Mo2ReSnS8 (Pm) by DFT-LDA (remark: doubtful: it includes the strain energy of another functional's geometry) -> energy difference ΔE with respect to the Pmm2 arrangement having 57% dissimilar-atom pairs -10.45 meV/atom